interstitially incorporated Zn in amorphous Si4O5N2 (charge state +1, EF at midgap, averaged over the lowest-energy site of each cell) was studied in DD-PBE0 on r²SCAN geometries (remark: not checked against measurements; a learned potential made the glass; charge or spin leaves the guest in some cells), where its solution energy relative to a free Zn atom equals -0.25 eV.
a slab model of the monoclinic ZrO2 (-111) surface (P21/c, free-standing, 5 cation layers) (lateral cell dimensions optimized, as-cut areas used, no adsorbates) was studied in r²SCAN+rVV10 (remark: the same calculation in HSE06 missed its lab check; the k-mesh can miss a band edge), where its mean bulk-based ionization potential (IP) of the top and bottom surfaces equals 7.16 eV.
the CHCHCCHCHC* fragmentation step giving CHCCHCHC* + CH* on an Ni(111) slab was studied in harmonic transition-state theory on rev-vdW-DF2 (remark: this method missed its lab check on barriers; the barrier may be too low, as DFT didn't follow the whole path), where its log10 of the forward rate coefficient in s⁻¹ at 200 °C equals 5.2, its log10 of the forward rate coefficient in s⁻¹ at 300 °C equals 6.7, its log10 of the forward rate coefficient in s⁻¹ at 400 °C equals 7.7 and its common logarithm of the rate constant of the back reaction in s⁻¹ per site, at 300 °C and unit coverages equals 4.1.
oxygen-deficient ferroelectric o-phase HfO2 (Pca2_1), uncompensated, O-site vacancy fraction 1.56% (Hf32O63 supercell, +2% biaxial strain in the (001) film plane, monodomain, long axis in direction 1 and fluorite-referenced polarization in direction 3) was studied in PBEsol (remark: not checked against measurements), where its elastic stiffness coefficient c11 (Voigt notation) equals 283 GPa, its elastic stiffness coefficient c22 (Voigt notation) equals 366 GPa, its elastic stiffness coefficient c33 (Voigt notation) equals 339 GPa, its elastic stiffness coefficient c23 (Voigt notation) equals 108 GPa, its elastic stiffness coefficient c13 (Voigt notation) equals 80 GPa and its elastic stiffness coefficient c12 (Voigt notation) equals 92 GPa.
Within PBE0-D3(BJ)//ωB97X-D3(BJ), gaseous MoCl(CO)4 (name: tetracarbonylchloromolybdenum) (remark: not checked against measurements; a ground state's spin is unsure) is found to have an adiabatic ionization energy (AIE) of 8.01 eV.
Within RPBE, interstitial H at the coincidence interface of B20 CoSi(001) with Ti(0001) (one solute atom per 1.15 nm², matched at 6:15 surface cells, rotated by 0°, Ti strained by 3.4% and -0.5%) (remark: the same calculation in r2SCAN missed its lab check; an idealized interface, with no sites tried inside the Ti; the partner has distorted; the interface was relaxed in a higher electronic state; the conductor would break within itself first) is found to have a Rice-Wang embrittlement energy per solute atom, signed negative for embrittlers and positive for cohesion enhancers, solute ending up on the CoSi fracture surface of 0.44 eV.
Within rev-vdW-DF2, SiH adsorbed on the Ni/Si termination of NiSi(111) is found to have a nearest-neighbour distance from adsorbate Si to surface Si of 2.37 Å, a shortest interfacial Si–Ni bond, adsorbate Si to surface Ni of 2.50 Å and a Si-H bond length of the adsorbed species of 1.50 Å.
Within r²SCAN+rVV10, Br2 adsorbed on Ru(0001), with a quarter layer of O in hcp hollows (2×2) (coverage 0.99 per nm², reacted: split into 2 × Br (on Ru), 1 Br-Br bond opened) is found to have a closest bonding distance of adsorbate Br to surface Ru of 2.58 Å.
Within transition-state theory on r²SCAN+rVV10 with PBEsol's prefactor, a single Cu adatom at a close-packed step of Rh(100) (remark: this method missed its lab check on barriers; the program warned about an electronic state; the slab's magnetism may be an artefact) is found to have a Γ_hop per path on the terrace at 25 °C of 14 s⁻¹, a Γ_hop per path on the terrace at 100 °C of 2800 s⁻¹, a Γ_hop per path on the terrace at 250 °C of 1.1e+06 s⁻¹ and a Γ_hop per path on the terrace at 400 °C of 3.2e+07 s⁻¹.
Within r²SCAN+rVV10, the etch step (*Si)3Si(OH) + H2O(g) + H2O(g) → (*Si)2Si(OH)2 + *SiH + H2O(g) (H2O breaking the Si-Si back bond, with a second H2O as the proton's relay) on slab of Si(111) whose top-layer atoms are each capped with one H (1.15 nm² surface cell) is found to have a lower bound on the imaginary frequency of the transition state of 1172 cm^-1.
Within harmonic transition-state theory on optB88-vdW//rev-vdW-DF2, dissociation of adsorbed SiH2F into SiH2* and F* on Si-terminated t-MoSi2(112) (tetragonal) (remark: the same calculation in rev-vdW-DF2 missed its lab check on barriers) is found to have a log10 of the forward rate coefficient in s⁻¹ at 200 °C of 4.1, a log10 of the forward rate coefficient in s⁻¹ at 300 °C of 5.5, a log10 of the forward rate coefficient in s⁻¹ at 400 °C of 6.5 and a common logarithm of the rate constant of the back reaction in s⁻¹ per site, at 300 °C and unit coverages of 2.5.
Random vacancies on the Ni sublattice of NiSi2 (Fm-3m, #225) (concentration 17% on the nickel sublattice, 5.8 per 100 sites overall, frozen ions, orientationally averaged) was studied in r²SCAN + Kubo-Greenwood on PBEsol geometries (remark: not checked against measurements), where its electrical resistivity in the T → 0 limit equals 48.5 uOhm cm and its concentration-normalised residual resistivity of the defects equals 8.4 μΩ cm per % of sites.
Within detailed balance with unit sticking on rev-vdW-DF2, WOI2 adsorbed on Si-terminated t-WSi2(112) (remark: this method missed its lab check on binding energies; the surface itself rearranges; some starts fell apart, so it may be short-lived) is found to have a log10 of the desorption rate constant in s⁻¹ at 200 °C of -30.0, a log10 of the desorption rate constant in s⁻¹ at 300 °C of -21.4 and a log10 of the desorption rate constant in s⁻¹ at 400 °C of -15.4.
Within r²SCAN-D4//ωB97X-D3(BJ), the gas-phase dissociation YCl2(NEtMe) → YCl(NEtMe) + Cl (remark: not checked against measurements) is found to have a bond strength (BDE, 0 K) of 5.35 eV.
An O atom (bonded to 2 In and 2 Zn; 3.36 Å from the defect) at an O vacancy holding one H (charge -1; as H on metal; the missing O was bonded to 1 In, 1 Ga and 2 Zn; nearest metals Zn at 1.9 Å, Ga at 1.9 Å, Zn at 2.4 Å, In at 3.2 Å and Ga at 3.4 Å) in amorphous In-Ga-Zn-O (In:Ga:Zn = 3:1:2) was studied in r2SCAN (remark: not checked against measurements; a learned potential made the glass; it may ionize in a larger cell; metals trap two of the electrons, and in HSE06 such forms are almost never as stable as charge +1; without the cell's charged background, about 0.2 eV higher per unit of positive charge; with the core hole its sign may differ), where its initial-state oxygen 1s core-electron binding energy minus its mean value in the film without defects equals 0.11 eV and its O 1s binding energy shift without final-state effects, relative to the same atom in the absence of the defect equals 0.03 eV.
Within HSE06, Mn_{Si} in β-Si3N4 (spin magnetic moments of 2 and 3 μB in charge states +1 and 0, respectively) (remark: such barriers missed their lab check, and real ones can be far lower) is found to have a classical hole capture barrier at charge 0 from the configuration coordinate diagram of 0.01 eV and a Marcus activation energy for hole capture by the defect in charge state 0 of 0.01 eV.